Simulation summary

linear response in PBEsol, with spin-orbit coupling run on Ag3Pt [Pm-3m, No. 221] finished: electron-phonon coupling λ, with spin-orbit coupling = 0.13